Simulation summary

* MgVN$_2$ [P2$_1$/c]: r²SCAN+rVV10 density 3.49 g/cm³, cohesive energy 5.21 eV/atom, states at Fermi level 0.031 per eV per atom
* MgTa$_2$Mn [P4/nmm]: DFT (r2SCAN) density 10.61 g/cm³, energy above competing phases 32 meV/atom, cohesive energy 5.25 eV/atom, states at Fermi level 0.40 per eV per atom
* GeTaS$_4$ [C2/m]: r²SCAN+rVV10 density 4.59 g/cm³, energy above competing phases 79 meV/atom, cohesive energy 4.84 eV/atom
* zinc-blende MgSe [F-43m]: DFT (r2SCAN) density 3.26 g/cm³, energy above competing phases 5 meV/atom, cohesive energy 3.59 eV/atom; vs lab value: MgSe (cubic): density = 4.2 g/cm³; MgSe (phase not stated): cohesive energy = 662 kJ/mol (heats of formation)
* ScZrF$_7$ [Cmcm]: r²SCAN+rVV10 density 3.21 g/cm³, energy above competing phases 60 meV/atom, cohesive energy 5.94 eV/atom
* Fe$_2$NbSb [P3m1]: r²SCAN+rVV10 density 8.68 g/cm³, energy above competing phases 70 meV/atom, cohesive energy 4.99 eV/atom, states at Fermi level 0.27 per eV per atom
* LaTe$_3$ [Cmcm], spin-unpolarized: r²SCAN+rVV10 density 6.70 g/cm³, cohesive energy 4.19 eV/atom, states at Fermi level 0.196 per eV per atom; vs lab value: LaTe3 (orthorhombic (pseudotetragonal), Cmcm): density = 6.88 g/cm³
* Mn$_2$VO$_4$ [I4$_1$/amd]: r²SCAN+U density 4.72 g/cm³
* BaNi2HfO6 [Pmm2]: r²SCAN+U density 7.24 g/cm³, energy above competing phases 72 meV/atom
* YCr2Fe2Al8 [Fmmm]: DFT (r2SCAN) density 4.31 g/cm³, energy above competing phases 24 meV/atom, cohesive energy 4.10 eV/atom, states at Fermi level 0.34 per eV per atom
* NaCl-type ScSb: r²SCAN+rVV10 density 5.50 g/cm³, cohesive energy 4.64 eV/atom, states at Fermi level 0.146 per eV per atom; vs lab value: cohesive energy = 774 kJ/mol (heats of formation)
* NiFe3O5F [P21]: r²SCAN+U density 5.27 g/cm³, energy above competing phases 30 meV/atom
* Sr$_2$Y$_2$CP$_2$ [I4/mmm]: r²SCAN+rVV10 density 4.10 g/cm³, energy above competing phases 55 meV/atom, cohesive energy 5.00 eV/atom, states at Fermi level 0.04 per eV per atom
* BiGaO$_2$ [P1]: r²SCAN+rVV10 density 8.02 g/cm³, energy above competing phases 73 meV/atom, cohesive energy 4.38 eV/atom, states at Fermi level 0.00 per eV per atom
* spinel Mn2TiO4 [Fd-3m]: r²SCAN+U density 4.53 g/cm³, energy above competing phases 26 meV/atom; vs lab value: density = 4.506 g/cm³ (β, cubic spinel, X-ray density)
* FeB$_3$ [Pmn2$_1$]: DFT (r2SCAN) density 4.96 g/cm³, cohesive energy 5.89 eV/atom, states at Fermi level 0.164 per eV per atom